Simulation summary

B2 MgSc(110) slab in Pm-3m, no. 221, 10.1 Å thick film / r²SCAN / computed Eg: 0.00 eV
wurtzite SiGe(11-20) slab in P6_3mc, no. 186, 9.9 Å film with H-terminated surfaces / GGA-PBE / nucleus-to-nucleus film thickness excluding hydrogen atoms: 7.819 Å / minimum interatomic distance excluding H atoms: 2.402 Å
FeMn in Pm-3m, no. 221, nickel-for-manganese substitution (NiMn), 25% Ni-doped / GGA-PBEsol / density of electronic states g(E) within roughly 0.4 eV on either side of the Fermi level: 1.528 states/eV per atom / electron spin polarization in an energy window around EF: 20.82 % / net magnetic moment of the simulation cell (spin only): 12.94 μB / maximum atom-resolved spin moment: 1.994 μB
NbVN2 in P3m1, no. 156 / GGA-PBE (remark: doubtful: it includes the strain energy of another functional's geometry) / formation enthalpy: -0.98 eV atom⁻¹
Bi2O2Te in I4/mmm, (101) surface, 11.3 Å film / GGA-PBEsol / surface formation energy: 0.54 J/m²
Pb7S6Se in C2/m, no. 12, neutral sulfur-site vacancy (VS) (site 2 of 3), 28-site supercell / GGA-PBE / avg. 1NN radial relaxation around the defect (+ outward, − inward): -0.059 Å / maximum host-atom displacement Δr_max: 0.084 Å
MgZnO2 in P3m1, no. 156 / GGA-PBE / single-crystal elastic constant C44: 43.42 GPa / Hill-averaged Poisson ratio: 0.336 / longitudinal wave speed cL in a polycrystal: 6.615 km s⁻¹ / speed of sound (shear waves, polycrystal): 3.285 km s⁻¹ / ΘD (elastic): 476.0 K
Ta2NbV3N6 in P-6, no. 174 / GGA-PBEsol / density of electronic states g(E) within roughly 0.4 eV on either side of the Fermi level: 0.241 states/eV per atom / enthalpy of mixing ΔH_mix from the P-6 end members TaVN2 and NbVN2: 0.265 meV per atom
cubic BaSnO3 in Pm-3m, no. 221, neutral barium-site vacancy (VBa), relative to the pure elements, supercell of 35 atoms / GGA-PBEsol / energy of formation: 9.07 eV
hexagonal ReB2 in P63/mmc, (10-10) surface, 10.1 Å film / GGA-PBE / workfunction: 4.75 eV
As2Se3, sulfur-for-selenium substitution (SSe) (site 3 of 3) in a sheet, 1 out of 18 / PET-MAD-S 1.6 (machine-learned potential) / substitution energy: -0.06 eV
Cd2HgSeTe2 in P3m1, no. 156 / PET-OMAD-S (machine-learned potential) / formation enthalpy: -0.33 eV atom⁻¹
KCoO2 in Cmme, no. 67, manganese-for-cobalt substitution (MnCo), 1 out of 8 / LDA / unit-cell edge length a: 5.233 Å / b-axis lattice constant: 5.221 Å / length of lattice vector c: 7.718 Å / mean separation between the doped site and its nearest neighbour (NN): 1.707 Å / relative change in volume per atom: 0.305 %
InGaSe2 in R3m, sheet, 1 layer / PBE0@PBE (remark: doubtful) / EA: 3.59 eV
In2SeS in R3m, no. 160, ultrathin sheet, 1L / LDA (remark: doubtful: it includes the strain energy of another functional's geometry) / formation enthalpy: -0.51 eV atom⁻¹
B20 AuBe(001) slab, 9.3 Å thick film / PET-OMAD-S (machine-learned potential) / surface formation energy: 1.30 J/m²